{"formula": "MgGePBi", "sg": "R3m", "case": "-0.8% uniaxial strain along [1-100]", "xc": "DFT-PBE", "remark": "doubtful: the k-mesh, or the interpolation on it, may be too coarse", "applied uniaxial stress (σ > 0 for tension) [GPa]": -0.663}
{"formula": "Cu7In3", "sg": "C2, #5", "case": "under uniaxial strain of -2% in the [010] direction", "xc": "DFT-PBE", "remark": "doubtful", "applied uniaxial stress (σ > 0 for tension) [GPa]": -1.893}
{"formula": "Ba3ZrTi2O9", "sg": "P4mm, #99", "case": "under uniaxial strain of -1% in the [001] direction", "xc": "DFT-PBEsol", "remark": "doubtful: the cell's symmetry or starting geometry may have kept it from a lower structure", "applied uniaxial stress (σ > 0 for tension) [GPa]": -1.163}
{"formula": "beta-germanium nitride", "case": "uniaxial [1-100] strain of -2.25%, laterally clamped", "xc": "DFT-PBEsol", "applied uniaxial stress (σ > 0 for tension) [GPa]": -6.701}
{"formula": "antimony sulfoiodide (SbSI)", "sg": "P21/m, #11", "case": "uniaxial [100] strain of -1.5%, laterally clamped", "xc": "rev-vdW-DF2", "applied uniaxial stress (σ > 0 for tension) [GPa]": -0.550}
{"formula": "Mo2As2O", "sg": "R-3m, #166", "case": "under uniaxial strain of +3% in the [0001] direction", "xc": "DFT-r2SCAN", "remark": "doubtful", "applied uniaxial stress (σ > 0 for tension) [GPa]": 4.395}
{"formula": "Cu2In2Se3S", "sg": "C2, #5", "case": "uniaxial [010] strain of +1.6%, laterally clamped", "xc": "DFT-PBE", "remark": "doubtful", "applied uniaxial stress (σ > 0 for tension) [GPa]": 1.048}
{"formula": "wurtzite copper(I) iodide", "case": "uniaxial [0001] strain of +3%, laterally clamped", "xc": "AM05", "remark": "doubtful", "applied uniaxial stress (σ > 0 for tension) [GPa]": 2.260}
{"formula": "TiSn2S3Se3", "sg": "P3m1, #156", "case": "under uniaxial strain of -2.4% in the [1-100] direction", "xc": "PBE+D3(BJ)", "applied uniaxial stress (σ > 0 for tension) [GPa]": -2.620}
{"formula": "RbKCa2F6", "sg": "Fm-3m, #225", "case": "uniaxial [001] strain of +3%, laterally clamped", "xc": "DFT-r2SCAN", "applied uniaxial stress (σ > 0 for tension) [GPa]": 3.201}
{"formula": "InCu7O4", "sg": "P2/m, #10", "case": "uniaxial [001] strain of +3%, laterally clamped", "xc": "DFT-PBE", "applied uniaxial stress (σ > 0 for tension) [GPa]": 3.224}
{"formula": "Ge3Si3N8", "sg": "Imm2, #44", "case": "uniaxial [100] strain of -4.5%, laterally clamped", "xc": "DFT-PBE", "applied uniaxial stress (σ > 0 for tension) [GPa]": -27.95}
{"formula": "δ-MoN", "sg": "P63mc", "case": "-3% uniaxial strain along [0001]", "xc": "DFT-r2SCAN", "applied uniaxial stress (σ > 0 for tension) [GPa]": -17.26}
{"formula": "V2Co3Cu3", "sg": "C2/m", "case": "-4.5% uniaxial strain along [001]", "xc": "DFT-PBEsol", "remark": "doubtful", "applied uniaxial stress (σ > 0 for tension) [GPa]": -6.089}